Calculations on the reaction C5HF6O2* + H2O → Hhfac + OH* at a full inhibitor layer of hexafluoroacetylacetone (enol) (bound by Hhfac + NH2* → C5HO2F6* + NH3; 1.7 per nm²) on non-crystalline Si<sub>3</sub>N<sub>4</sub> with 4.3 surface NH<sub>2</sub> and 4.3 surface NH per square nanometer (1.16 nm² cell, gas at 10 Pa) with transition-state theory on rev-vdW-DF2//r2SCAN+rVV10 (remark: r2SCAN+rVV10 missed its lab check on layers' densities and losses; its edge-sharing tetrahedra may be unusually reactive; one patch of a glass that a learned potential made; the slab has a lower form) yield an activation energy for reaction out of the adsorbed state from the Arrhenius equation at 250 °C of 1.04 eV, a log10(k/s⁻¹) from the adsorbed state at 250 °C of 0.4, a log k<sub>b</sub> (base 10, backward reaction, s⁻¹) at 250 °C of -2.2, an Arrhenius-form activation energy for release of the gaseous product from the surface at 250 °C of 0.63 eV, a log10 of the desorption rate constant of the gaseous product in s⁻¹ at 250 °C of 11.2 and a log10 of the reactive sticking coefficient at 250 °C of -12.9.

With transition-state theory on HSE06-D3(BJ)//r2SCAN+rVV10, we obtain for the reaction [C4H10O2Si]H* + Ru(EtCp)2 → [C4H10O2Si]Ru(EtCp)* + EtCpH (Ru(EtCp)2 = bis(ethylcyclopentadienyl)ruthenium) at a full inhibitor layer of butyltrihydroxysilane (bound by Si(nBu)(OH)3 + H* → SiC4H11O2* + H2O; 2.8 per nm²) on amorphous SiO2 with 4.1 OH per nm² (1.45 nm² cell, gas at 10 Pa) (remark: not checked against measurements; one patch of a glass that a learned potential made; the slab has a lower form; with estimated vibrations) an activation energy for reaction out of the adsorbed state from the Arrhenius equation at 250 °C of 2.16 eV, a log10(k/s⁻¹) from the adsorbed state at 250 °C of -9.8, a log k<sub>b</sub> (base 10, backward reaction, s⁻¹) at 250 °C of 5.4, an Arrhenius-form activation energy for release of the gaseous product from the surface at 250 °C of 1.28 eV, a log10 of the desorption rate constant of the gaseous product in s⁻¹ at 250 °C of 5.4 and a log10 of the reactive sticking coefficient at 250 °C of -21.0.

Calculations on the reaction EtSH → SEt* + H* (by S-H scission; EtSH = ethanethiol) on Ru (0001), bare (1.01 nm² cell, gas at 10 Pa) with transition-state theory on rev-vdW-DF2//r2SCAN+rVV10 (remark: this method missed its lab check on sticking probabilities; with estimated vibrations) yield an activation energy for reaction out of the adsorbed state from the Arrhenius equation at 250 °C of 0.16 eV, a log10(k/s⁻¹) from the adsorbed state at 250 °C of 11.0, a log k<sub>b</sub> (base 10, backward reaction, s⁻¹) at 250 °C of -2.1 and a log10 of the reactive sticking coefficient at 250 °C of 0.0.

Calculations on the reaction O-H* + MoCp2H2 → O-MoH2(C5H5)* + CpH (MoCp2H2 = bis(cyclopentadienyl)dihydridomolybdenum) at a full inhibitor layer of bis(dimethylamino)dimethylsilane (bound by SiMe2(NMe2)2 + H* → SiC4H12N* + C2H7N; 1.8 per nm²) on amorphous Al<sub>2</sub>O<sub>3</sub> surface with an OH density of 7.2 nm⁻² (1.11 nm² cell, gas at 10 Pa) with transition-state theory on rev-vdW-DF2//r2SCAN+rVV10 (remark: not checked against measurements; one patch of a glass that a learned potential made; the slab has a lower form; with estimated vibrations) yield an activation energy for reaction out of the adsorbed state from the Arrhenius equation at 250 °C of 2.51 eV, a log10(k/s⁻¹) from the adsorbed state at 250 °C of -11.9, a log k<sub>b</sub> (base 10, backward reaction, s⁻¹) at 250 °C of 5.8 and a log10 of the reactive sticking coefficient at 250 °C of -24.8.